Simulation summary

- SnMgRb$_{2}$Se$_{4}$ [I$\bar{4}$, no. 82]: PBEsol lowest optical phonon at the zone centre (negative if imaginary) 32.63 cm⁻¹, mean electronic relative permittivity 5.052, long-wavelength refractive index (mean over directions) 2.248, birefringence (extraordinary less ordinary index) -0.088
- Al$_{2}$ZnO$_{4}$ spinel [Fd$\bar{3}$m, no. 227], -0.75% axial strain in the [110] direction: LDA theoretical smallest direct gap 4.216 eV
- YMnFeAl2C [Pmmm]: HSE06 (remark: doubtful) volume 15.0 Å³ per atom
- HfCo$_{2}$Si$_{2}$ [I4/mmm, no. 139], -0.75% (100) biaxial strain: CHGNet 0.3.0 (machine-learned potential) volume 13.3 Å³ per atom
- PdSi$_{2}$ [Pnnm, no. 58]: HSE06 formation energy -0.28 eV per atom
- BaTi2O5 [Pmmn]: PET-MAD-S 1.6 (machine-learned potential) lowest optical phonon at the zone centre (negative if imaginary) 67.50 cm⁻¹
- MoSiB4 [P6/mmm]: OFR2 volume 9.0 Å³ per atom
- BaLaCu4 [P6/mmm]: HSE06 lowest optical phonon at the zone centre (negative if imaginary) 53.35 cm⁻¹
- L12 AlPt$_{3}$, +0.8% (110) biaxial strain: r2SCAN+SOC volume 14.8 Å³ per atom
- HfSc$_{2}$SrO$_{6}$ [P$\bar{3}$m1, no. 164]: PBEsol formation energy -3.37 eV per atom
- AlMnSi [I4mm, no. 107]: PBEsol (remark: doubtful) hole mass (harmonic mean over directions) 1.069 m_e
- ZnPtSrBa [R3m, no. 160]: PBEsol lowest optical phonon at the zone centre (negative if imaginary) 57.80 cm⁻¹, resistivity from phonons at 300 K (in the basal plane) 39.76 μΩ cm, resistivity from phonons at 300 K (along c) 38.01 μΩ cm, electron-phonon coupling constant λ 0.195, electrons' mean free path at 300 K 9.793 nm
- Ga$_{5}$P$_{4}$Sb [Imm2, no. 44], +0.5% (100) biaxial strain: PBEsol volume 21.7 Å³ per atom
- La2AlTe [Cmcm], on the lattice of La2InTe: PET-MAD-S 1.6 (machine-learned potential) (remark: without LO-TO splitting) highest zone-center phonon 202 cm⁻¹
- BiSnCu [F$\bar{4}$3m, no. 216]: LDA lowest optical phonon at the zone centre (negative if imaginary) 85.65 cm⁻¹
- Pt$_{2}$Cu$_{5}$Fe [I4/mmm, no. 139]: r2SCAN+rVV10 (remark: not the ground state; doubtful: it includes the strain energy of another functional's geometry) energy of mixing from Fe3Pt and Cu3Pt in the Pm-3m structure 23.83 meV/atom
- α-PbO$_{2}$ [Pbcn, no. 60], -1% axial strain in the [100] direction: PBEsol lowest optical phonon at the zone centre (negative if imaginary) 78.29 cm⁻¹
- Rh$_{2}$Ta [Cmcm, no. 63]: LDA volume 14.5 Å³ per atom
- HgZnSe$_{2}$ [Cm, no. 8], +2% axial strain in the [001] direction: TPSSh volume 26.5 Å³ per atom
- Ta$_{2}$Hf$_{2}$CN$_{3}$ [P3m1, no. 156], with the lattice vectors of Hf$_{2}$Zr$_{2}$CN$_{3}$: r2SCAN+SOC density of states within about 0.2 eV of the Fermi level 0.352 states/eV per atom
- Pb$_{2}$MgS$_{3}$ [Immm, no. 71]: HSE06 theoretical smallest direct gap 1.900 eV
- ZnNiPdCa$_{2}$ [Imm2, no. 44], -1.5% (001) biaxial strain: HSE06 density of states within about 0.2 eV of the Fermi level 0.336 states/eV per atom, energy relative to the unstrained cell 2.637 meV/atom, mean in-plane stress, positive in tension -1.448 GPa
- AlZnAsSe [R3m, no. 160]: r2SCAN-L hole mass (harmonic mean over directions) 0.285 m_e
- InAlBP3 [Cm]: PBEsol+D3 electron effective mass 0.33 electron masses
- Cd$_{2}$GeTe$_{4}$ [I$\bar{4}$, no. 82]: HSEsol electron effective mass 0.13 electron masses
- SnSc$_{2}$MgO$_{6}$ [R3, no. 146], external pressure of 12 GPa: PBEsol static dielectric constant 13.0
- Al$_{3}$In$_{2}$As$_{4}$Sb [Cm, no. 8]: HSE06 theoretical band gap 1.45 eV
- ScK$_{2}$SbTe$_{3}$S [Pm, no. 6], +1.2% axial strain in the [001] direction: r2SCAN lattice constant a 7.565 Å, lattice constant b 4.229 Å, lattice constant c 8.424 Å, density 4.244 g/cm³, mean distance to the nearest neighbour 2.959 Å, shortest distance from Sb to its first shell of neighbours 2.899 Å
- IrCuK$_{2}$H$_{6}$ [P$\bar{3}$m1, no. 164], +1% (0001) biaxial strain: MACE-MPA-0+D3(BJ) (machine-learned potential) volume 13.5 Å³ per atom
- Al$_{2}$Ag$_{2}$Se$_{2}$TeS [P1, no. 1], external pressure of 4 GPa: r2SCAN lowest optical phonon at the zone centre (negative if imaginary) 32.25 cm⁻¹, mean electronic relative permittivity 6.566, long-wavelength refractive index (mean over directions) 2.562
- AlCuPt$_{2}$ [P4/mmm, no. 123]: r2SCAN phonon-limited resistivity at 300 K 10.9 μΩ cm
- BeZn5Te6 [P3m1]: HSE06 theoretical band gap 2.38 eV